r²SCAN predicts that PdSr<sub>2</sub>O<sub>3</sub> (Immm) (+2% strain along the [001] axis, no transverse cell relaxation) (remark: without LO-TO splitting) has an ω<sub>max</sub>(Γ) of 625 1/cm. LDA gives AlMgLiF<sub>6</sub> (P-31c) (remark: doubtful: it includes the strain energy of another functional's geometry) a heat of formation of -3.64 eV atom⁻¹.